1. inverse spinel Zn2SnO4 in P4_122, F substituting for O (F_O), 8d site bonded to 3 Zn and 1 Sn atoms, mean bond distance 2.04 Å, synthesis conditions minimizing the defect formation energy, μ_F = μ_F(element) + (-3.66 eV), μ_O = μ_O(element) + (-2.81 eV): r2SCAN with HSE06 band edges + a hydrogenic model with r2SCAN's band mass (remark: not checked against measurements) formation energy in the 0 charge state with the Fermi level at the valence band maximum 0.66 eV
2. ordered AlSb0.125As0.875 in F-43m, Pd substituting for Al (Pd_Al), ordered-alloy host, Wyckoff position 16e, coordinated by 3 As and 1 Sb (mean bond length 2.49 Å), growth limit most favourable to the defect, Δμ(Pd) = -1.31 eV, Δμ(Al) = -0.54 eV vs. the elemental phases: r2SCAN with HSE06 band edges (remark: not checked against measurements) formation energy in the +1 charge state with the Fermi level at the valence band maximum 2.53 eV, formation energy in the -2 charge state with the Fermi level at the valence band maximum 5.57 eV, formation energy in the -3 charge state with the Fermi level at the valence band maximum 7.66 eV